Calculations on Ba on the K site (Ba_{K}) in monoclinic KV3O8 [P21/m] (1-in-4 replacement) with DFT (r2SCAN) yield a net spin moment of the cell of 1 μB and a largest spin moment on one atom of 0.535 μB.

With TM, we obtain for Hf6Sn2Ge [P-62m] a formation energy of -0.6 eV/atom.

Calculations on trigonal CsCdTlCl6 [P312] with HISS yield a mean electron effective mass of 1.07 m_e.

With DFT (PBEsol), we obtain for tetragonal BaMnIrAs2(100) surface [I-4m2] (5.9 Å thick) (remark: not the ground state) a density of states within about 0.2 eV of the Fermi level of 0.495 states/eV per atom, a spin polarisation near the Fermi level of -28.48 % and a largest spin moment on one atom of 3.347 μB.

Calculations on L12 Ni3Ge [Pm-3m] with DFT (PBEsol) yield a volume of 11 Å³/atom.

With hybrid DFT (HSE06), we obtain for monoclinic Cu2HgGeSSe3(010) surface [Cm] (8.0 Å thick) (remark: doubtful: it includes the strain energy of another functional's geometry) a surface energy of 0.4 J/m2.

With optB86b-vdW, we obtain for tetragonal TaPt6Al [P4/mmm] a density of states within about 0.4 eV of the Fermi level of 0.311 states/eV per atom.

With HSE03, we obtain for Cu on the Ir site (Cu_{Ir}) in tetragonal MgIrGe [P4/nmm] (1-in-8 replacement) a density of states within about 0.4 eV of the Fermi level of 0.359 states/eV per atom.

Calculations on triclinic Be4Si4SbNAs6 [P1] with DFT (r2SCAN) (remark: doubtful: the gap is so narrow that the bands may be inverted) yield a mean electron effective mass of 0.28 m_e.

Calculations on orthorhombic Co3NiAu2Cu2N2 [Fmmm] with DFT (r2SCAN) yield a net magnetic moment of 0.5 μB/atom.

With MS-B86bl, we obtain for Li2InSbSe4 [I-4m2] a formation energy of -0.7 eV/atom.

Calculations on Sr2Ca2SO3 [Imm2] with DFT (r2SCAN) yield a mean electron effective mass of 0.51 m_e.

With revTPSS, we obtain for monoclinic La2W3O12 [C2/c] (remark: doubtful: it includes the strain energy of another functional's geometry) a formation energy of -2.5 eV/atom. In experiments on La2W3O12 (C2/c), the formation enthalpy is -2.768 eV/atom.

With BEEF-vdW, we obtain for a neutral Sn-on-Sb antisite in Sn2BiSbSe5 [Cm] (36-atom cell, from the pure elements) (remark: doubtful: it includes the strain energy of another functional's geometry) a formation energy of -0.4 eV.

With DFT (PBEsol), we obtain for Mo on the Mg site (Mo_{Mg}) in β-Mg2Si (1-in-16 replacement) (remark: doubtful) a net spin moment of the cell of 1.925 μB and a largest spin moment on one atom of 0.885 μB.

With hybrid DFT (HSE06), we obtain for monoclinic NiV2Se4(010) surface [C2/m] (5.0 Å thick) a computed band gap of 0.0 eV.

Calculations on tetragonal CaNi4Ge6(001) surface [I-42m] (13.1 Å thick) with DFT (PBEsol) yield a computed band gap of 0.0 eV.

With MACE-MPA-0 (machine-learned potential), we obtain for Lu substituting for Ba in BaZnP2O7 [P-1] (1 in 4) a substitution energy of 0.4 eV.

With DFT-LDA, we obtain for a (100) film of NbPd (about 9 Å thick (on the ordered crystal's own axes)) a work function of 4.7 eV.

Calculations on orthorhombic Ti2VSi3 [Amm2] with DFT (PBEsol) yield a volume of 14 Å³/atom.

With HISS, we obtain for the (001) surface of AuCu2 [I41/amd] (23.0 Å film) a work function of 4.7 eV.

Calculations on the (100) surface of ScAlGe [P4/nmm] (3.9 Å film) with HISS yield a work function of 4.1 eV.

Calculations on Ti5Nb3C4 [Cm] with DFT-LDA yield a density of states within about 0.4 eV of the Fermi level of 0.679 states/eV per atom.

Calculations on BaSbAsP [C2] with LAK (remark: doubtful: it includes the strain energy of another functional's geometry) yield an energy of mixing from BaSbAs2 and BaSbP2 in the C2/m structure of 10.37 meV/atom.

With DFT (PBEsol), we obtain for tetragonal TiHfCN(110) surface [P4/mmm] (4.4 Å thick) a surface energy of 1.9 J/m2.

Calculations on CsRbS2 [Imm2] with HLE16 yield a mean electronic relative permittivity of 2.363 and a long-wavelength refractive index (mean over directions) of 1.537.

With optPBE-vdW, we obtain for Sr substituting for La in La2NiAl4Ge2 [I4/mmm] (1 in 8) a density of states within about 0.4 eV of the Fermi level of 0.462 states/eV per atom.

Calculations on trigonal Ge2Te3 [P-31m] with MS0 yield a density of states within about 0.4 eV of the Fermi level of 0.394 states/eV per atom.

Calculations on orthorhombic RuSn [Cmmm] with PBEsol+DMFT yield a largest lasting moment of a d shell in the paramagnet of 0.367 μB, a largest instantaneous moment of a d shell of 1.500 μB and a mass enhancement of the quasiparticles of 1.429.

Calculations on the (110) surface of CaGaI3 [C2/m] (12.9 Å film) with DFT (PBEsol) yield a surface energy of 0.2 J/m2.

With DFT-LDA, we obtain for hexagonal CdO(11-20) surface [P63/mmc] (9.6 Å thick) an ionization energy of 5.7 eV.

With DFT (PBEsol), we obtain for Cr on the Mo site (Cr_{Mo}) in tetragonal MoSiC2 [P-4m2] (with 12.5% chromium) a density of states within about 0.4 eV of the Fermi level of 0.612 states/eV per atom, a spin polarisation near the Fermi level of -1.03 %, a net spin moment of the cell of 1.751 μB and a largest spin moment on one atom of 1.773 μB.